| compound | space group | system | theory | result |
|---|---|---|---|---|
| Ag₃MgCa₄ | P4/mmm, No. 123 | neutral calcium vacancy defect, 32-atom cell | r2SCAN+SOC | mean density of states in a window of roughly ±0.4 eV centred on EF 0.655 states/eV per atom |
| GeSi₅ | P2₁/m, No. 11 | (010) slab, 7.7 Å film, hydrogen-capped | SevenNet-0 (machine-learned potential) | surface energy referenced to the bulk and molecular H₂ 0.029 J/m² |